DFT results

Compound, Case, Method, Remark, Result
aqueous cleavage of the Si-O bond of SiF3-OSO2OH (a cluster model of SiO2 in sulfuric acid) by water (helped by H3PO4), "3 additional explicit water molecules, 1 M etchant, associative mechanism", ωB97M-V/C-PCM//B3LYP-D4, "this method missed its lab check; in ωB97M-V/SMD it lies below a neighboring minimum, so is no barrier from that side", "ΔG(TS3, H transfer) vs. separated reactants at 25 °C -39.4 kJ/mol"
HF attack on a Si(OH)3-OSiH3 cluster representing SiO2 with Si–O bond rupture in aqueous medium, "6 additional explicit water molecules, 1 M etchant, associative mechanism", r²SCAN-D4/SMD//B3LYP-D4, "this method missed its lab check; in ωB97M-V/SMD it lies below a neighboring minimum, so is no barrier from that side", "G_rel of the 3rd TS (Si-O bond-breaking step, T = 25 °C, zero at isolated reactants) 39.2 kJ/mol"
Si-Ge cleavage by aqueous HF/HCl in a Si(GeH3)(OH)2-GeH3 cluster representing SiGe, "extra explicit H2O: 3, etchant: 1 mol/L, preassociated, mechanism: associative", ωB97M-V/SMD//B3LYP-D4, "this method missed its lab check; in ωB97M-V/SMD it lies below a neighboring minimum, so is no barrier from that side", ΔG‡ of TS3 (step with 2 H transfers) with respect to the separated reactants at 25 °C 54.2 kJ/mol
HF attack on a Si(SiH3)2(OH)-GeH3 cluster representing SiGe with Si–Ge bond rupture in aqueous medium, "3 additional explicit water molecules, 1 M etchant, associative mechanism", ωB97M-V/C-PCM//B3LYP-D4, "this method missed its lab check; in ωB97M-V/SMD it lies below a neighboring minimum, so is no barrier from that side", ΔG‡ of TS3 (step with 2 H transfers) with respect to the separated reactants at 25 °C 65.7 kJ/mol
the aqueous cleavage of the Ge-O bond of GeF3-OSiH3 (a cluster model of SiGe's oxide) by H2O2 (keeping its O-O bond), "3 further explicit waters, etchant at 1 mol/L, associative path", ωB97M-V/SMD//B3LYP-D4, "this method missed its lab check; in ωB97M-V/SMD it lies below a neighboring minimum, so is no barrier from that side", "ΔG(TS3, H transfer) vs. separated reactants at 25 °C -18.8 kJ/mol"
aqueous-phase attack of the HF2⁻ ion that cleaves the Si–N bond of SiF3-NHSiH3 (a cluster representing silicon nitride), "no further explicit waters, etchant at 1 mol/L, associative path", ωB97M-V/C-PCM//B3LYP-D4, "this method missed its lab check; no saddle was found, so a constrained structure stands in for it; with so few waters the separated reactants lie too high, so the etchant seems too reactive", "G_rel of the 3rd TS (Si-N bond-breaking step, T = 25 °C, zero at isolated reactants) -69.1 kJ/mol"
HF attack on a SiF3-SnH3 cluster representing SiGeSn with Si–Sn bond rupture in aqueous medium, "3 additional explicit water molecules, 1 M etchant, associative mechanism", DLPNO-CCSD(T)/CBS//B3LYP-D4 plus ωB97M-V/SMD solvation, "this method missed its lab check; no saddle was found, so a constrained structure stands in for it", "G_rel of TS3 (Si–O formation + H transfer, 25 °C, zero at isolated reactants) 49.7 kJ/mol"
aqueous reaction of water with the GeO2 model cluster GeCl2(OH)-OGeH3 that breaks the Ge–O bond, "3 additional explicit water molecules, pure water, associative mechanism", ωB97M-V/C-PCM//B3LYP-D4, "this method missed its lab check; in ωB97M-V/SMD it lies below a neighboring minimum, so is no barrier from that side", "ΔG(TS3, H transfer) vs. separated reactants at 25 °C 20.7 kJ/mol"
OH⁻-induced Si–H bond rupture in SiH(SiH3)2-H (a molecular model of silicon) in aqueous media, "2 additional explicit water molecules, 1 M etchant, associative mechanism", DLPNO-CCSD(T)/CBS//B3LYP-D4 plus ωB97M-V/SMD solvation, "this method missed its lab check; in ωB97M-V/SMD it lies below a neighboring minimum, so is no barrier from that side", "ΔG(TS3, H transfer) vs. separated reactants at 25 °C 53.0 kJ/mol"
Si-O bond breaking by H3PO4(aq) plus H3O⁺(aq) in SiO2 modeled as a Si(OSiH3)(OH)2-OSiH3 cluster, "extra explicit H2O: 3, etchant: 1 mol/L, preassociated, mechanism: associative", r²SCAN-D4/SMD//B3LYP-D4, "this method missed its lab check; in ωB97M-V/SMD it lies below a neighboring minimum, so is no barrier from that side", "G_rel of the 3rd TS (Si-O bond-breaking step, T = 25 °C, zero at isolated reactants) 64.0 kJ/mol"
aqueous-phase reaction of the OH⁻ anion with the cyclic silicon nitride cluster Si(NH2)2NH(SiH2NH)2 that breaks the Si–N bond of Si(NH2)2-NH, "3 additional explicit water molecules, 1 M etchant, associative mechanism", ωB97M-V/C-PCM//B3LYP-D4, "this method missed its lab check; in ωB97M-V/SMD it lies below a neighboring minimum, so is no barrier from that side", "ΔG(TS3, H transfer) vs. separated reactants at 25 °C 75.4 kJ/mol"
hydrolysis of the Si–N bond in the silicon nitride cluster model Si(NHSiH3)(OH)2-NHSiH3 by water in aqueous solution, "3 additional explicit water molecules, pure water, associative mechanism", ωB97M-V/SMD//B3LYP-D4, "this method missed its lab check; in ωB97M-V/SMD it lies below a neighboring minimum, so is no barrier from that side", "G_rel of the 3rd TS (Si-N bond-breaking step, T = 25 °C, zero at isolated reactants) 23.9 kJ/mol"
HBr attack on a Ga(OH)2(H2O)-PH2 cluster representing GaP with Ga–P bond rupture in aqueous medium, "explicit solvation by 3 extra waters, 1 molar etchant in preassociated form, bond from metal to entering group formed first", ωB97M-V/SMD//B3LYP-D4, "this method missed its lab check; in ωB97M-V/SMD it lies below a neighboring minimum, so is no barrier from that side; includes the metal's uptake of water; the metal may hold too few waters", "G_rel of the 3rd TS (Ga-P bond-breaking step, T = 25 °C, zero at isolated reactants) -31.0 kJ/mol"
aqueous-phase attack of the HF2⁻ ion that cleaves the Si–N bond of Si(NH2)F2-NHSiH3 (a cluster representing silicon nitride), "3 additional explicit water molecules, 1 M etchant, associative mechanism", r²SCAN-D4/SMD//B3LYP-D4, "this method missed its lab check; no saddle was found, so a constrained structure stands in for it", "G_rel of the 3rd TS (Si-N bond-breaking step, T = 25 °C, zero at isolated reactants) 11.0 kJ/mol"
aqueous Si-O bond rupture in the SiF3-OSi(NH2)3 cluster model of Si oxynitride with HF and H3O⁺ as co-reactants, "extra explicit H2O: 3, etchant: 1 mol/L, preassociated, mechanism: associative", PBE0-D3(BJ)/SMD//B3LYP-D4, "this method missed its lab check; in ωB97M-V/SMD it lies below a neighboring minimum, so is no barrier from that side", "ΔG(TS3, H transfer) vs. separated reactants at 25 °C -41.0 kJ/mol"
HF attack on a Si(OH)2F-OSiH3 cluster representing SiO2 with Si–O bond rupture in aqueous medium, "no further explicit waters, etchant at 1 mol/L, associative path", DLPNO-CCSD(T)/CBS//B3LYP-D4 plus ωB97M-V/SMD solvation, "this method missed its lab check; in ωB97M-V/SMD it lies below a neighboring minimum, so is no barrier from that side; the vibrations don't confirm a saddle", "G_rel of the 3rd TS (Si-O bond-breaking step, T = 25 °C, zero at isolated reactants) 26.5 kJ/mol"